Computed values

[DFT-HSE06] RbBa3SbO6 (space group R-3c): theoretical E_g^dir = 4.28 eV, theoretical electronic band gap E_g with SOC included = 4.26 eV, theoretical direct gap E_g,dir with spin-orbit coupling included = 4.26 eV